the gas-phase dissociation InMe2(hfac)⁺ → InMe(hfac)⁺ + CH3 (hfac: hexafluoroacetylacetonato) was studied in ωB97M-V//ωB97X-D3(BJ) (remark: not checked against measurements), where its fragmentation energy at 0 K equals 0.65 eV. Within ωB97M-V//ωB97X-D3(BJ), the gas-phase dissociation CHF2OCH3⁻ (in loosely held pieces) → CHF2O + CH3⁻ (parent molecule: difluoromethyl methyl ether) (remark: not checked against measurements; the ion is at best metastable) is found to have a fragmentation energy at 0 K of 3.78 eV. Within ωB97M-V//ωB97X-D3(BJ), the gas-phase unimolecular decomposition of the HfCl(OH)3 cation to Hf(OH)3 + Cl⁺ (remark: not checked against measurements) is found to have a fragmentation energy at 0 K of 7.78 eV. the gas-phase dissociation Mn(MeCp)⁻ → Mn + MeCp⁻ was studied in ωB97M-V//ωB97X-D3(BJ) (remark: not checked against measurements), where its fragmentation energy at 0 K equals 1.22 eV. the gas-phase dissociation Si(nBu)Cl2⁻ → Si(nBu)Cl + Cl⁻ was studied in ωB97M-V//ωB97X-D3(BJ) (remark: not checked against measurements), where its fragmentation energy at 0 K equals 2.00 eV. Within ωB97M-V//ωB97X-D3(BJ), the gas-phase dissociation AcOEt⁺ → CH3CHOC(O)CH3 + H⁺ (parent molecule: ethyl acetate) (remark: not checked against measurements) is found to have a fragmentation energy at 0 K of 7.67 eV. anion dissociation (MnCl3⁻ → MnCl2 + Cl⁻, gas phase) was studied in ωB97M-V//ωB97X-D3(BJ) (remark: not checked against measurements), where its fragmentation energy at 0 K equals 2.77 eV. Within ωB97M-V//ωB97X-D3(BJ), the gas-phase dissociation NiH(acac)⁺ → Ni(acac)⁺ + H (acac: acetylacetonato) (remark: not checked against measurements) is found to have a fragmentation energy at 0 K of 1.24 eV.